DFT results

Task: estimate the EAM (force field) result for D022 Al3Ta (-1% uniaxial strain parallel to [110]).
Answer: E_strain 0.762 meV atom⁻¹ and applied uniaxial stress (σ > 0 for tension) -1.486 GPa